Simulation summary

[r²SCAN on r²SCAN+rVV10 geometries] bare amorphous InGaZnO4, Si atom (bonded to 2 H and 2 Cl) of intact adsorbed SiH2Cl2, coverage 0.86 per nm² (remark: one small patch, and a learned potential made the glass; at best metastable, as a reacted form is lower): Bader charge of Si (ground state) = 2.71 e, Bader charge of Si (with the core hole, counting its charge) = 1.84 e, adsorbate's gain of Bader electrons with the core hole (which overstates the charge transfer) = 0.18